Calculated properties

Q: What does HSE06 give for the Be interstitial complexed with Mn replacing Ga (Be_i–Mn_Ga) in gallium nitride (charge +2, spin 2, about Cs symmetry, nucleus: Mn with 4 N at 1.93 to 2.21 Å, part of the defect and with the most spin)?
A: The Voronoi spin population of the atom is 3.891 electrons, the s-orbital spin population in the atom's PAW sphere is 0.031 electrons, the local p-channel spin population (PAW-sphere projection) is 0.042 electrons and the atomic d spin population ρ_d (PAW sphere) is 3.721 electrons.

Task: estimate the r²SCAN+rVV10 result for the reaction O-H* + SiMeCl3 → O-SiMeCl2* + HCl (first ligand exchange) on hydroxylated monoclinic HfO2(-111), with 2.3 terminal OH and 2.3 bridging OH per nm² (1.31 nm² cell).
Answer: final-state Si–O bond length (new bond) 1.58 angstrom